Rb5ErO4 in Pmmn was studied in PBEsol, with the gap widened to HSE06's (remark: 4f levels left out), where its electronic permittivity with the gap widened to HSE06's equals 2.8 and its static permittivity with the gap widened to HSE06's equals 8.0. Within DFT (r2SCAN), Tm3B5O12 in Pmna is found to have a formation energy of -3.22 eV per atom. Within G₀W₀@r2SCAN, CoGe2 in Cmce is found to have a lifetime of electrons at 2 eV by G0W0 of 9.7 fs, an inelastic mean free path of electrons at 2 eV by G0W0 of 5.3 nm, an inelastic mean free path of electrons at 5 eV by G0W0 of 2.4 nm, a lifetime of holes at 2 eV by G0W0 of 3.4 fs and an inelastic mean free path of holes at 2 eV by G0W0 of 0.6 nm. Within r2SCAN+rVV10, the (1 -1 0) surface of ordered SiSe0.25S0.75 in P-1 (remark: perhaps lowered by a distortion) is found to have a surface energy of 0.28 J/m². Mg2SnGeN4 in Pmn21 was studied in DFT (r2SCAN), where its density equals 4.82 g/cm³, its energy above competing phases equals 19 meV/atom and its cohesive energy equals 4.31 eV/atom. wurtzite ZnSe was studied in DFT (r2SCAN), where its lattice thermal conductivity in its best direction at 300 K by the Boltzmann equation in r2SCAN equals 17.58 W/(m K). Ti2ON2 in P1 was studied in self-consistent phonons (a learned potential corrected by r2SCAN, on DFT's structure as the potential relaxed it when warm), where its temperature from which it is stable by SCPH in a potential corrected to r2SCAN equals 0.0 K, its anharmonicity σ, without zero-point motion, at 300 K by SCPH in a potential corrected to r2SCAN equals 0.22, its static frequency of the softest mode that doubles the cell at 300 K by SCPH in a potential corrected to r2SCAN equals 105 cm⁻¹, its static frequency of the lowest optical mode at Γ at 300 K by SCPH in a potential corrected to r2SCAN equals 149 cm⁻¹, its static frequency of the lowest optical mode at Γ, if it's polar, at 300 K by SCPH in a potential corrected to r2SCAN equals 149 cm⁻¹ and its lowest static frequency in the superlattice at 300 K by SCPH in a potential corrected to r2SCAN equals 105 cm⁻¹. kesterite Cu2BeSnSe4 was studied in r2SCAN+rVV10, where its magnetic moment equals 0.00 μB per atom. Within DFT (r2SCAN), WTc2Si in Fm-3m is found to have a volume of 14.0 Å³ per atom. Mn5Co6Ga in P-3m1 was studied in DFT (r2SCAN), where its shear modulus equals 105 GPa and its Young's modulus equals 265 GPa. Within Boltzmann equation in r2SCAN, with Te's mass set to 183.8, NiTeO4 in P21/c (temperature: 300, mass of: Te, mass: 183.8) (remark: without scattering by spins) is found to have a mean lattice thermal conductivity at 300 K by the Boltzmann equation in r2SCAN, with one element's mass changed of 19.33 W/(m K), a lattice thermal conductivity in its best direction at 300 K by the Boltzmann equation in r2SCAN, with one element's mass changed of 26.36 W/(m K), a lattice thermal conductivity in its worst direction at 300 K by the Boltzmann equation in r2SCAN, with one element's mass changed of 14.72 W/(m K), a ratio of the best direction's lattice thermal conductivity to the worst's at 300 K by the Boltzmann equation in r2SCAN, with one element's mass changed of 1.79, a mean lattice thermal conductivity with one isotope of each element at 300 K by the Boltzmann equation in r2SCAN, with one element's mass changed of 20.01 W/(m K) and a lattice thermal conductivity along a at 300 K by the Boltzmann equation in r2SCAN, with one element's mass changed of 14.75 W/(m K). Within r2SCAN+DMFT at 600 K, Mg2VO3 in P-3m1 (double counting: following, kelvin: 600) is found to have a magnetic ions' share of the states at the poorer edge of the gap by DMFT, taken as 0 if there is no gap or a wide band sets it of 92 %.